Calculations on CrSiTe3 (R-3, No. 148) (+1.6% [1-100] uniaxial strain) with r²SCAN+D3(BJ) yield a mean transverse strain of -0.427 %.
Calculations on ordered BaSe0.75Te0.25 (I4/mmm, No. 139) (+0.5% [110] uniaxial strain) with DFT (r2SCAN) yield a mean transverse strain of -0.144 %.